## CdGeAs$_{2}$ in Pmc2$_{1}$
r²SCAN results
density: 5.48 g/cm³
energy above competing phases: 43 meV/atom
cohesive energy: 2.78 eV/atom
states at Fermi level: 0.03 per eV per atom
lab value: CdGeAs2 (tetragonal, I-42d): density = 5.614 g/cm³ (single crystal)